Calculated properties

- PdScSn in P-62m: PET-OMat-S (machine-learned potential) volume 19.8 Å³/atom
- S2Se5TeZr4 in P3m1: rev-vdW-DF2 volume 25.0 Å³/atom
- B4NbTa in Cmmm: PET-OMat-S (machine-learned potential) volume 9.3 Å³/atom
- AlO in Imm2, -1% biaxial strain in the (010) plane: PBEsol volume 14.5 Å³/atom
- Cd2Mg2Se3Te in C2: WC volume 28.6 Å³/atom
- Ni7PdPtRu3 in Pmmm: SevenNet-l3i5 (machine-learned potential) volume 12.5 Å³/atom
- Ca2VRh3 in R-3m: SevenNet-0 (machine-learned potential) volume 18.2 Å³/atom
- Al5As4InP2 in P3m1, -1% uniaxial strain along [1-100]: GFN1-xTB (tight binding) volume 22.1 Å³/atom